Calculated properties

crystal, case, method, remark, result
"β-Si3N4 (0001) surface with NH2 and NH densities of 6.0 and 6.0 nm⁻², respectively", "reaction N-SiH2(NEt2)* + NH2 → N-SiH(NH2)(NEt2)* + H (ligand's substitution by a radical; following N-H* + SiH2(NEt2)2 → N-SiH2(NEt2)* + HNEt2; the grafted Si is bonded to one NH of the surface), lateral cell area of 1.50 nm²", rev-vdW-DF2//r²SCAN+rVV10, not checked against measurements; a barrierless path may exist; a higher saddle may lie on the way; a lower path may exist, TS energy vs. separated reactants -0.11 eV; reverse barrier from the adsorbed products 0.80 eV
amorphous GeS2, "reaction Ge-S + HBr → Ge-Br + H-S of one molecule with one Ge-S bond, at one 2.21 Å bond picked as typical, with the attacked Ge bonded to 4 S, and the leaving S to 2 Ge at an angle of 98° to the bond", r²SCAN+rVV10, "barely checked against measurements; a learned potential made the glass; probably about 0.2 eV too low, to judge by coupled cluster on molecules; leaves out any barrier to the bond's final parting", E(TS) − E(free molecule) − E(empty glass) 1.10 eV; E_act with respect to the molecule's most favorable state next to the bond 0.70 eV
hydrogenated amorphous silicon-carbon alloy (a-SiC:H) with 42 at.% H (model composition Si40C44H60), "reaction Si-CH3 + HBr → Si-Br + CH4 of one molecule with one Si-CH3 bond, one Si–C site (1.87 Å) chosen for a low transition state, Si attacked and bonded to 1 H and 3 C, C leaving and bonded to 3 H and 1 Si at 107°, 112° and 114° to the bond", r²SCAN on r²SCAN+rVV10 geometries, "barely checked against measurements; the glass is a bond-switching model; probably about 0.2 eV too low, to judge by coupled cluster on molecules; a higher saddle may lie on the way", E(TS) − E(free molecule) − E(empty glass) 1.09 eV; E_act with respect to the molecule's most favorable state next to the bond 0.70 eV
amorphous GeSe, "reaction Ge-Ge + CH3OH → Ge-OCH3 + H-Ge of one molecule with one Ge-Ge bond, at one 2.52 Å bond picked for a low transition state and for a low product, with the attacked Ge bonded to 3 Se and 1 Ge, and the leaving Ge to 2 Se and 2 Ge at angles of 96°, 102° and 140° to the bond", rev-vdW-DF2 on r²SCAN+rVV10 geometries, "barely checked against measurements; a learned potential made the glass; other bonds change too; probably about 0.2 eV too low, to judge by coupled cluster on molecules; a higher saddle may lie on the way", E(TS) − E(free molecule) − E(empty glass) 1.22 eV; E_act with respect to the molecule's most favorable state next to the bond 1.22 eV